DFT results

## KEuSi2O6 (space group P4/mmm)
DFT (r2SCAN) results
max. atomic moment: 6.03 μ_B
saturation magnetisation μ_0M_s: 0.00 T

## RbPbCl3 (space group R3c)
r2SCAN+rVV10 results
net magnetization: 0.00 μB per atom

## Na2MgAl10O17 (space group R3m)
r2SCAN+rVV10 results
volume: 10.2 A^3/atom

## ThTiO4 (space group I4_1/a, No. 88)
DFT (r2SCAN) results
electronic part of the relative permittivity at the r²SCAN level: 4.79

## Mn6Au2Sn (space group P4/nmm, No. 129)
DFT (r2SCAN) results
volume: 16.2 A^3/atom

## InSn4 (space group P6/mmm, No. 191)
DFT (r2SCAN) results
formation energy per atom: 0.10 eV atom⁻¹

## Tl2PdSnS4 (space group I4/mcm)
r2SCAN+rVV10 results
crystal density: 6.47 g/cm³
atomization energy per atom: 3.59 eV atom⁻¹

## Mn2SnS4 (space group Cmmm, No. 65)
hybrid DFT (HSE06) results
calculated smallest direct gap: 1.95 eV

## PbBiO2Cl (space group Cmcm)
hybrid DFT (HSE06) results
net magnetization: 0.00 μB per atom

## MnO2 (space group R-3m, No. 166), element: Li
r2SCAN+U results
average binding energy E_b of Li in the voids of the host lattice: 3.30 eV atom⁻¹
average Li insertion potential vs. Li metal: 3.30 V
volume increase of the Li-filled structure relative to the unfilled host: 11.8 %
energy of the Li-filled structure relative to competing phases: 15 meV/atom
average lithium insertion voltage: 3.30 V

## TlNbS3 (space group P6_3mc, No. 186)
DFT (r2SCAN) results
net magnetization: 0.00 μB per atom

## ZnNiTcO4 (space group Imm2, No. 44)
r2SCAN+U results
volume: 10.8 A^3/atom

## NaNiSn (space group Pnma, No. 62)
DFT (r2SCAN) results
volume: 19.3 A^3/atom

## Cs2BaCaSb2 (space group P-4m2, No. 115)
r2SCAN+rVV10 results
net magnetization: 0.00 μB per atom

## Be3P4O13 (space group P1, No. 1)
DFT (r2SCAN) results
electronic part of the relative permittivity at the r²SCAN level: 2.28

## CaBr2·2H2O (space group C2/m)
r2SCAN+D3 results
net magnetization: 0.00 μB per atom

## Cr2VMoO8 (space group Cm)
r2SCAN+U results
max. atomic moment: 2.39 μ_B
saturation magnetisation μ_0M_s: 0.66 T
E(lowest non-FM order) − E(FM): 7 meV per magnetic atom

## Gd4Mg3Ag9 (space group Pm-3m, No. 221)
DFT (PBE) results
incompressibility: 63 GPa

## Ba5In4Te4S7 (space group Imm2, No. 44)
DFT (PBE) results
net magnetization: 0.00 μB per atom

## ZnTeO3 (space group Pnma, No. 62)
DFT (r2SCAN) results
net magnetization: 0.00 μB per atom

## AgMnCl3 (space group Cmcm, No. 63)
DFT (r2SCAN) results
calculated VBM–CBM gap: 2.74 eV

## Na3Ni2SbO6 (space group C2/m, No. 12)
DFT (r2SCAN) results
net magnetization: 0.00 μB per atom

## V2F7 (space group Imma, No. 74)
r2SCAN+rVV10 results
max. atomic moment: 1.50 μ_B
saturation magnetisation μ_0M_s: 0.29 T
E(lowest non-FM order) − E(FM): 4 meV per magnetic atom

## MnRhPtZn (space group P4mm, No. 99)
DFT (PBEsol) results
volume: 13.6 A^3/atom

## K2HfF6 (space group Cccm, No. 66)
DFT (r2SCAN) results
net magnetization: 0.00 μB per atom

## MgNb2N4 (space group Cc, No. 9)
DFT (r2SCAN) results
volume: 12.4 A^3/atom

## NaCu2VSe4 (space group P1)
hybrid DFT (HSE06) results
calculated VBM–CBM gap: 1.59 eV

## Li5Mn6N6 (space group Pmm2)
DFT (r2SCAN) results
volume: 10.7 A^3/atom

## K2BeF4 (space group Fddd, No. 70)
DFT (r2SCAN) results
calculated smallest direct gap: 7.52 eV

## La2HfN2S2 (space group I4/mmm, No. 139)
DFT (PBE) results
volume: 19.1 A^3/atom

## TiP2 (space group Pnma, No. 62)
the RPA on formation and cohesion (on PBEsol's orbitals) results
remark: from hcp Ti
random-phase-approximation (RPA) formation energy: -0.84 eV atom⁻¹

## SrInGeH (space group P3m1, No. 156)
r2SCANh results
calculated smallest direct gap: 1.32 eV
crystal density: 5.25 g/cm³